According to DFT-HSE06, TlO (space group I4/mmm, #139) (fixed InO cell) has a computed bandgap energy of 0.18 eV.
According to HSE06+D3(BJ), ZrSn<sub>2</sub>S<sub>2</sub>Se<sub>4</sub> (space group P3m1, #156) (uniaxial strain ε = -1.2% along [0001]) has a computed bandgap energy of 1.03 eV.
At the DFT-HSE06 level, MgAu<sub>2</sub>S<sub>4</sub> (space group I4<sub>1</sub>/a, #88) shows a computed bandgap energy of 1.45 eV.
According to GW (G₀W₀@r2SCAN), Pb<sub>2</sub>MgSe<sub>2</sub>Te (space group Immm, #71) has a computed bandgap energy of 0.76 eV.
According to MS0, SrLaZn<sub>2</sub>Si<sub>2</sub> (space group P-3m1, #164) has a computed bandgap energy of 0.00 eV.
At the TM level, InGa2AlP4 (space group P-4m2) shows a computed bandgap energy of 1.42 eV.
According to TASK, ScIn<sub>5</sub>N<sub>6</sub> (space group P-4m2, #115) has a computed bandgap energy of 0.87 eV.
According to r2SCAN+rVV10, InSeH (space group P-1, #2) (fixed AuSeH cell) has a computed bandgap energy of 0.00 eV.
According to GLLB-SC, BeHgS<sub>2</sub> (space group P-4m2, #115) (uniaxial strain ε = -0.75% along [001]) has a computed bandgap energy of 2.19 eV.
According to DFT-HSE06, CdIn2GeSbAs3 (space group Cm) (-0.75% uniaxial strain along [010]) has a computed bandgap energy of 0.31 eV.
According to HSE06+D3(BJ), Hg<sub>3</sub>Bi<sub>2</sub>I<sub>2</sub> (space group P-1, #2) has a computed bandgap energy of 0.00 eV.
At the WC level, ZrTiZn4 (space group F-43m) shows a computed bandgap energy of 0.00 eV.
According to DD-RSH-CAM, Cs<sub>2</sub>LiRhCl<sub>6</sub> (space group P-3m1, #164) has a computed bandgap energy of 5.99 eV.
According to DFT-HSE06, 4H-ZnS (space group P6<sub>3</sub>mc, #186) (uniaxial strain ε = +0.8% along [0001]) has a computed bandgap energy of 3.39 eV. Experiment gives unstrained ZnS (4H, P63mc) a band gap of 3.85 eV.
According to LC-ωPBE+SOC, RbMg<sub>4</sub>Sb<sub>3</sub> (space group P4/mmm, #123) has a computed bandgap energy of 4.98 eV.
At the optB86b-vdW level, CsMgAuSe2 (space group P2/c) shows a computed bandgap energy of 2.15 eV.